Computed values

formula & space group & system & method & result \\
\hline
Cl$_6$CrLi$_2$Na & C2/c & - & r2SCAN+U & average atomic basin volume of sodium from Bader analysis 9.0 Å3; average atomic basin volume of lithium from Bader analysis 3.8 Å3; average atomic basin volume of chromium from Bader analysis 9.2 Å3; average atomic basin volume of chlorine from Bader analysis 32.2 Å3 \\
Br$_6$Cs$_2$ScTl & R$\bar{3}$ & - & r2SCAN+rVV10 & m$_e$* (∥ ab) 2.9 m_0; electron mass parallel to the c-axis 4.4 m_0 \\
InMg$_8$Pd$_2$ & C2/m & - & DFT-r2SCAN & cell volume per atom 19.8 Å³/atom \\
CoFeGa$_4$Sc$_2$ & Pm & - & DFT-r2SCAN & net spin moment 0.00 μ_B/atom \\
PdPtAgZn & P4mm & - & DFT-r2SCAN & real part of the dielectric constant at a wavelength of 633 nm -6.4; optical dielectric constant (imaginary part, 633 nm) 16 \\
YNb6Sn6 & Immm & - & DFT-r2SCAN & EFG V$_{zz}$ (Y) -3.34 ×10²¹ V/m²; Y-site field-gradient asymmetry parameter 0.32 \\
Al$_3$Fe$_4$Nb & P4/mmm & - & DFT-r2SCAN & bulk modulus K 134 GPa \\
Ag$_3$BaSn & Imma & - & DFT-r2SCAN & plasma frequency 3.77 eV; root-mean-square Fermi velocity 6.54 ×10⁵ m/s; ρ·λ 23.9 ×10⁻¹⁶ Ω m²; minimum plasma frequency 3.25 eV; highest plasma frequency ω$_p$ in any direction 4.62 eV; electrical resistivity times electron mean free path (ρ·λ) for transport along the best axis 16.7 ×10⁻¹⁶ Ω m² \\
Ga$_{16}$Ir$_7$Ti$_6$ & Fm$\bar{3}$m & - & DFT-r2SCAN & L* 81; CIELAB a* -2; CIE b* 10; C* value in CIELAB color space 10 \\
CaCu$_4$La & Immm & - & DFT-r2SCAN & imaginary part of the interband dielectric function at 3 eV 9.5; imaginary part of the interband dielectric function at 5 eV 4.4 \\
C$_2$SbV$_4$Zn & P$\bar{6}$m2 & - & DFT-r2SCAN & modulus of rigidity (G) 80.8 GPa; modulus of elasticity in tension 206 GPa; Poisson's ratio ν 0.28; crystallographic density D$_x$ 6.74 g/cm3; bulk modulus (K) 154 GPa; universal elastic anisotropy index 0.03 \\
Cu$_2$MnPd$_8$ & C2/m & - & DFT-r2SCAN & net spin moment 0.00 μ_B/atom \\
La2ScPd9 & P4/mmm & - & DFT-r2SCAN & d$_{NN}$(Pd–Pd) 2.79 Å; shortest Sc–Pd distance 2.79 Å; shortest La–Pd distance 2.93 Å \\
Ge$_4$Ir$_2$La$_3$Pt$_2$ & Immm & - & DFT-r2SCAN & Pt 5d electron count per atom (filled states) 9.0; DOS-weighted average of E − E$_F$ over occupied Pt 5d states -3.59 eV; Ge 4s electron count per atom (filled states) 1.3; DOS-weighted average of E − E$_F$ over occupied Ge 4s states -9.22 eV; Ge 4p electron count per atom (filled states) 2.9; DOS-weighted average of E − E$_F$ over occupied Ge 4p states -3.42 eV \\
C$_{17}$H$_{15}$NO$_2$S & P$\bar{1}$ & - & r2SCAN+rVV10 & shortest H–N distance 1.03 Å; shortest C–H distance 1.08 Å; shortest C–O distance 1.24 Å; d$_{NN}$(C–C) 1.34 Å; shortest C–S distance 1.76 Å \\
Cs2Rh3S4 & Fmmm & - & DFT-HSE06 & magnitude of the largest Rh magnetic moment within atomic spheres 0.73 μ_B; magnitude of the largest S magnetic moment within atomic spheres 0.12 μ_B \\
NASICON-type NaO$_{12}$P$_3$Sn$_2$ & R$\bar{3}$c & 119Sn Mössbauer spectrum & DFT-r2SCAN & isomer shift at Sn nuclei (CaSnO$_3$ or SnO$_2$ standard) -0.36 mm/s; electric quadrupole splitting at the tin nucleus 0.02 mm/s; EFG V$_{zz}$ (Sn) -0.30 ×10²¹ V/m²; Sn-site field-gradient asymmetry parameter 0.00 \\
MnNi$_2$Si & P4/mmm & - & DFT-r2SCAN & net spin moment 0.00 μ_B/atom \\
CdF$_6$Hg$_2$ & P4$_2$/mnm & - & DFT-r2SCAN & m* of holes parallel to the (001) plane 2.4 m_0; hole mass parallel to the c-axis 2.5 m_0 \\
F$_7$IXe & I4/m & - & r2SCAN+rVV10 & EFG V$_{zz}$ (Xe) 253 ×10²¹ V/m²; Xe-site field-gradient asymmetry parameter 0.03; Xe quadrupolar coupling constant C$_Q$ (absolute value) 697 MHz; highest ν$_{NQR}$(Xe) 348 MHz; EFG V$_{zz}$ (I) -48.0 ×10²¹ V/m²; I-site field-gradient asymmetry parameter 0.00 \\
Ta3Mo2B6 & Cmmm & - & DFT-r2SCAN & heat of formation -0.71 eV/atom \\
Br$_8$Cs$_6$Pb & R$\bar{3}$ & - & r2SCAN+rVV10 & EFG V$_{zz}$ (Cs) 3.07 ×10²¹ V/m²; Cs-site field-gradient asymmetry parameter 0.63; Cs quadrupolar coupling constant C$_Q$ (absolute value) 0.255 MHz; highest ν$_{NQR}$(Cs) 0.052 MHz; EFG V$_{zz}$ (Pb) 2.21 ×10²¹ V/m²; Pb-site field-gradient asymmetry parameter 0.00 \\
AlZn$_4$Zr$_5$ & P4/mmm & - & DFT-r2SCAN & dip position in the reflection spectrum 700 nm; reflectivity at the dip 52 % \\
Al$_2$Au$_5$Pd$_5$ & C2/m & - & DFT-r2SCAN & imaginary part of the interband dielectric function at 3 eV 9.2; imaginary part of the interband dielectric function at 5 eV 5.5 \\